| Formula | Symmetry | Case | Theory | Static dielectric constant |
|---|---|---|---|---|
| scheelite-type O₄ScV | No. 88 | biaxially strained by +1.5% in the (001) plane | DFT (PBEsol) | 25.5 |